Simulation summary

At the r2SCAN+rVV10//rev-vdW-DF2 level, the reaction CH3C(CH2)CH2* → tmm* + H* on Ru(10-15) (tmm: trimethylenemethane) (remark: the same calculation in rev-vdW-DF2 missed its lab check) shows a reaction barrier measured from the adsorbed reactant of 0.49 eV.
At the rev-vdW-DF2 level, CCH2CH2C* → 2 CH2C* on Ir(111) (remark: this method missed its lab check) shows a reaction barrier measured from the adsorbed reactant of 1.54 eV.
At the r2SCAN+rVV10//rev-vdW-DF2 level, the reaction Ru(acac)3* → Ru(CH3C(O)CC(CH3)O)(acac)2* + H* on Al-terminated RuAl(100) (acac: acetylacetonate) (remark: the same calculation in rev-vdW-DF2 missed its lab check; a much lower path may exist) shows a reaction barrier measured from the adsorbed reactant of 2.32 eV and a transition-state energy referenced to the vapour-phase reactant of -1.10 eV.
At the r2SCAN+rVV10//rev-vdW-DF2 level, CCHCHCHC* dissociation into CHCHCHC* and C* on the Al/Sc-terminated Al3Sc(111) surface (remark: the same calculation in rev-vdW-DF2 missed its lab check) shows a reaction barrier measured from the adsorbed reactant of 1.24 eV.
At the optB88-vdW//rev-vdW-DF2 level, the elementary step Si3H8* → SiH3SiH2* + SiH3* on the Ni/Si termination of NiSi(111) in the presence of 2.6 preadsorbed Si atoms/nm² (1.16 nm² surface supercell) (remark: the same calculation in rev-vdW-DF2 missed its lab check on clean surfaces' barriers; DFT didn't follow the whole path) shows a reaction barrier measured from the adsorbed reactant of 0.75 eV, a reverse activation energy relative to the separately adsorbed products of 1.70 eV, a transition-state energy referenced to the vapour-phase reactant of 0.11 eV and a ΔEa,app (covered − clean), with gas-phase reference states of -0.03 eV.
According to optB88-vdW//rev-vdW-DF2, the decomposition of surface-bound Al(CH3)3 to surface-bound Al(CH3)2 and CH3 on aluminum-terminated Al3Ta(110) (remark: the same calculation in rev-vdW-DF2 missed its lab check; the saddle is mainly another motion than the bond's breaking) has a reaction barrier measured from the adsorbed reactant of 0.29 eV and a transition-state energy referenced to the vapour-phase reactant of -0.83 eV.
At the rev-vdW-DF2 level, the reaction Co(CH3NC(CH3)NCH2)(Me-amd)* → Co(Me-amd)* + CH3NC(CH3)NCH2* on Co(0001) (Me-amd: N,N'-dimethylacetamidinate) (remark: this method missed its lab check) shows a reaction barrier measured from the adsorbed reactant of 0.94 eV.
At the optB88-vdW//rev-vdW-DF2 level, cyclo[CH2CH2CHCHCH]* → CpH* + H* on Rh(211) (remark: the same calculation in rev-vdW-DF2 missed its lab check) shows a reaction barrier measured from the adsorbed reactant of 0.30 eV.
At the rev-vdW-DF2 level, dissociation of adsorbed WOCl3 into WOCl2* and Cl* on Si-terminated t-WSi2(112) (tetragonal) (remark: this method missed its lab check; the surface itself rearranges) shows a reaction barrier measured from the adsorbed reactant of 0.05 eV.
According to optB88-vdW//rev-vdW-DF2, the reaction CH3CH(CH3)NCHCNC(CH2)CH3* → CH3CH(CH2)NCHCNC(CH2)CH3* + H* on Ni-terminated δ-Ni2Si(100) (axes b < a < c) (remark: the same calculation in rev-vdW-DF2 missed its lab check) has a reaction barrier measured from the adsorbed reactant of 1.06 eV.
According to optB88-vdW//rev-vdW-DF2, the reaction Al(N(CH3)2)(CH3)2* → Al(N(CH3)2)(CH3)* + CH3* on Mo(111) (remark: the same calculation in rev-vdW-DF2 missed its lab check; the saddle has no imaginary mode on a rigid slab) has a reaction barrier measured from the adsorbed reactant of 0.50 eV and a transition-state energy referenced to the vapour-phase reactant of -2.94 eV.
At the rev-vdW-DF2 level, the reaction Ni(acac)2* → Ni(CH3C(O)CC(CH3)O)(acac)* + H* on Al/Ni-terminated NiAl(110) precovered with 12.2 Al per nm² (1.64 nm² cell, acac: acetylacetonate) (remark: this method missed its lab check on clean surfaces' barriers; an adsorbed state may be short-lived) shows a reaction barrier measured from the adsorbed reactant of 1.31 eV.
At the RPBE//rev-vdW-DF2 level, surface decomposition of SiH2F* to SiH2* + F* on the Si termination of NiSi2(111) shows a reaction barrier measured from the adsorbed reactant of 0.91 eV.
At the optB88-vdW//rev-vdW-DF2 level, the reaction Al(CH3CH(CH2)CH3)2(Cp)* → Al(CH3CH(CH2)CH3)(Cp)* + CH3CH(CH2)CH3* on Al/Rh-terminated RhAl(110) (remark: the same calculation in rev-vdW-DF2 missed its lab check) shows a reaction barrier measured from the adsorbed reactant of 0.54 eV and a transition-state energy referenced to the vapour-phase reactant of -1.93 eV.
According to optB88-vdW//rev-vdW-DF2, the reaction SiH3Cl(a) → SiH3(a) + Cl(a) on PtSi(011), Si termination, b < a < c axis convention (remark: the same calculation in rev-vdW-DF2 missed its lab check) has a reaction barrier measured from the adsorbed reactant of 0.51 eV and a transition-state energy referenced to the vapour-phase reactant of 0.11 eV.
According to RPBE//rev-vdW-DF2, H transfer to the surface (SiH4* → SiH3* + H*) on the Si-terminated (112) slab of tetragonal MoSi2 with a preadsorbed O layer of 7.3 atoms nm⁻² (1.24 nm² surface supercell) (remark: the surface itself rearranges; the layer rearranges into a lower form than its reference; the layer has a lower arrangement that the search missed; counts from the reactant's rearranged layer; may include a further rebuilding of the surface) has a reaction barrier measured from the adsorbed reactant of 0.74 eV and a reverse activation energy relative to the separately adsorbed products of 1.94 eV.
At the rev-vdW-DF2 level, the reaction Ti(N(CH3)2)3(Cp)* → Ti(N(CH3)2)2(Cp)* + N(CH3)2* on Si-terminated C49-TiSi2(021) (axes a < c < b) (remark: this method missed its lab check) shows a reaction barrier measured from the adsorbed reactant of 0.61 eV and a transition-state energy referenced to the vapour-phase reactant of -0.62 eV.
According to r2SCAN+rVV10//rev-vdW-DF2, the reaction CH3* → CH2* + H* on Si-terminated TiSi(210) (axes b < c < a) (remark: the same calculation in rev-vdW-DF2 missed its lab check) has a reaction barrier measured from the adsorbed reactant of 0.96 eV.
At the RPBE//rev-vdW-DF2 level, splitting of adsorbed cyclo[CH(SiI)CHCHCHCH] into adsorbed Cp and adsorbed SiI on the Co/Si-terminated (100) facet of CoSi shows a reaction barrier measured from the adsorbed reactant of 0.70 eV.
According to rev-vdW-DF2, the reaction Ta((CH3)3CN)* → Ta(CH3C(CH2)(CH3)N)* + H* on N-terminated ε-TaN(10-11) (remark: this method missed its lab check) has a reaction barrier measured from the adsorbed reactant of 0.31 eV.
At the RPBE//rev-vdW-DF2 level, the reaction Rh(cyclo[CCHCHCHCH])(CO)2* → Rh(CO)2* + cyclo[CCHCHCHCH]* on Si-terminated MnP-type RhSi(011) (axes b < a < c) shows a reaction barrier measured from the adsorbed reactant of 0.64 eV.
At the rev-vdW-DF2 level, the reaction Cu(cod)* → Cu* + cod* on Al-terminated θ-CuAl2(001) (cod: 1,5-cyclooctadiene) (remark: this method missed its lab check; the saddle has no imaginary mode on a rigid slab; the surface itself rearranges) shows a reaction barrier measured from the adsorbed reactant of 0.67 eV.
According to RPBE//rev-vdW-DF2, the reaction CH2N* → CH2* + N* on W(110) has a reaction barrier measured from the adsorbed reactant of 0.99 eV.
At the optB88-vdW//rev-vdW-DF2 level, surface decomposition of HCN* to CH* + N* on the Si termination of Mo5Si3(110) (remark: the same calculation in rev-vdW-DF2 missed its lab check) shows a reaction barrier measured from the adsorbed reactant of 0.85 eV and a transition-state energy referenced to the vapour-phase reactant of -0.70 eV.
At the rev-vdW-DF2 level, the reaction SiCH3* → CH3* + Si* on Si-terminated CoSi2(111) (remark: this method missed its lab check) shows a reaction barrier measured from the adsorbed reactant of 1.54 eV.
At the r2SCAN+rVV10//rev-vdW-DF2 level, the elementary step SiH3I* → SiH2I* + H* on the Ru/Si-terminated (110) surface of RuSi in the CsCl structure type (remark: the same calculation in rev-vdW-DF2 missed its lab check; a pose with a barely broken bond is lower; it probably has a faster way to split) shows a reaction barrier measured from the adsorbed reactant of 0.39 eV.